CuC4N2H4Cl2 (space group C2/m, monoclinic) was studied in vdW-DF2, where its magnetization M equals 0.08 μB/atom.
Within LAK, FeMnLaSi2 (space group I-4m2, tetragonal) is found to have a magnetization M of 1.28 μB/atom.
Within vdW-DF-C09, L21 SnCo2Sc is found to have a magnetization M of 0.24 μB/atom. In experiments on it, the saturation moment per atom is 0.255 μB (at 4.2 or 5 K).
Within PBEsol+SOC, η-manganese(II) nitride (-2.4% uniaxial strain along [001]) is found to have a magnetization M of 0.00 μB/atom.
MoAg2BaS4 (space group I222, orthorhombic) was studied in BLYP (remark: not the ground state), where its magnetization M equals 0.23 μB/atom.
IrMn3 (space group Pm-3m, cubic) was studied in HSE (remark: doubtful), where its magnetization M equals 2.77 μB/atom.
elpasolite CuNaK2F6 was studied in HISS, where its magnetization M equals 0.20 μB/atom.
Within BEEF-vdW, CuAg2Co3 (space group C2/m, monoclinic) (on the lattice of Co3Ag2Al) is found to have a magnetization M of 0.85 μB/atom.
Within TM, ScGd3N (space group Pm-3m, cubic) is found to have a magnetization M of 4.59 μB/atom.
Within r²SCAN, AlNiCuMg (space group F-43m, cubic) (on the lattice of MgPtNiAl) is found to have a magnetization M of 0.00 μB/atom.
Within PBEsol+SOC, Mn3Cd3S2Se4 (space group P-3m1, trigonal) (remark: not the ground state) is found to have a magnetization M of 1.14 μB/atom.
Nb2FeCa3O9 (space group P-3m1, trigonal) was studied in vdW-DF, where its magnetization M equals 0.27 μB/atom.